r2SCAN+rVV10 run on perovskite (SrZrO3)_8 containing 1 Sr-site Na and 1 O-site F, lowest in energy of the configurations tested, no applied stress, space group Pm (remark: not checked against measurements) finished: calculated band gap = 4.29 eV